Formula & Symmetry & Functional & Result \\
\hline
HfS$_4$Se$_2$V$_2$ & P-3m1, No. 164 & rVV10 & wavenumber of the lowest-lying optical phonon at the Brillouin zone centre (negative if imaginary) 23.74 cm^-1 \\
Cd$_2$O$_4$Rb$_2$Sr & C2/m, No. 12 & DFT (PBEsol) & Hill-averaged shear modulus G$_H$ 24.69 GPa; E$_{VRH}$ 63.13 GPa; ν$_H$ 0.278; polycrystalline longitudinal sound velocity 3.941 km/s; v$_t$ (polycrystal) 2.184 km/s \\